Computed values

titanium disilicide (Fddd), freestanding 0.64 nm (001) film, [100] transport at 300 K, thickness of 3 atomic layers, lattice parameters ordered a < b < c by PBEsol on rescaled r2SCAN geometries (remark: not checked against measurements) -> ballistic conductance per unit width at E − E_F = -0.2 eV 4.84 G₀/nm, ballistic conductance per unit width at E − E_F = -0.1 eV 5.08 G₀/nm, ballistic conductance per unit width at E − E_F = +0.1 eV 5.53 G₀/nm, ballistic conductance per unit width at E − E_F = +0.2 eV 5.62 G₀/nm